compound; system; theory; remark; result
OH-terminated α-cristobalite SiO2(101) with 4.9 OH nm⁻² as single silanols; "reaction Y-O-H* + SiH(NMe2)3 → Y-O-SiH(NMe2)2* + HNMe2 (next cycle's ligand exchange; following O-H* + YCp3 → O-Y(C5H5)2* + CpH and then O-Y(C5H5)2* + H2O → O-Y(C5H5)(OH)* + CpH and then O-Y(C5H5)(OH)* + H2O → O-Y(OH)2* + CpH; the grafted Y is bonded to three O and one OH of the surface), calculated in a cell of 1.63 square nanometers"; HSE06-D3(BJ)//r²SCAN+rVV10 with a ωB97M-V cluster correction; "r2SCAN+rVV10 missed its lab check on barriers; a barrierless path may exist; a higher saddle may lie on the way; a surface group had already gained or lost an atom, unlike in the equation; the reference surface relaxed to a lower form; the starting fragment isn't quite the equation's"; "activation barrier (from the adsorbed state) 1.22 eV; transition-state energy (relative to the separated reactants) 0.04 eV; reverse barrier (from the adsorbed products) 1.24 eV; overall barrier (largest rise from any state to a later one, desorption included) 1.22 eV"
amorphous Si3N4 with F and NH surface densities of 4.3 and 4.3 nm⁻², respectively; etch step (*N)2(*NH)SiF + H2O(g) → (*N)(*NH)SiF(OH) + *NH (H2O breaking the Si-N back bond (to *N)), at the Si atom initially bonded to one F (1.59 Å) and three N (1.69, 1.80, 1.84 Å), 1.84 Å bond cleaved, 1.16 nm² surface cell; rev-vdW-DF2//r²SCAN+rVV10; "r2SCAN+rVV10 missed its lab check on barriers; its edge-sharing tetrahedra may be unusually reactive; one patch of a glass that a learned potential made; one site of one small amorphous model; the surface is metastable, as it has a lower form"; "activation barrier (from the adsorbed state) 1.25 eV; transition-state energy (relative to the separated reactants) 0.68 eV; reverse barrier 2.39 eV"
otherwise H-covered Ge(001)-2×1; reaction GeH3SiH3(g) → GeH2SiH3* + H* (dissociative adsorption) at the two atoms of one dimer (bare Ge and bare Ge), 2.56 nm² cell; HSE06-D3(BJ)//r²SCAN+rVV10; r2SCAN+rVV10 missed its lab check on barriers; "activation barrier (from the adsorbed state) 0.60 eV; transition-state energy (relative to the separated reactants) -0.12 eV; reverse barrier 2.06 eV; overall barrier (largest rise from any state to a later one) 0.60 eV"